Computed values

Crystal, Space group, Theory, V/N [Å³ per atom]
Ti2GaO, "P63/mmc, hexagonal", r2SCAN meta-GGA, 12.7
CrRh3O6, Pc, r2SCAN meta-GGA, 10.0
Fe5Co6Al, "Immm, orthorhombic", r2SCAN meta-GGA, 11.4
Ti3W4C7, R-3m, r2SCAN meta-GGA, 10.2
dititanium carbide, "R-3m, rhombohedral", r2SCAN meta-GGA, 13.2
CsBaSb, "P4/nmm, tetragonal", r2SCAN meta-GGA, 53.3
CsRb2Ca2VMo2O12, C2/c, r2SCAN meta-GGA, 19.1
ScZrZnGa3Al10, "P4mm, tetragonal", r2SCAN meta-GGA, 16.4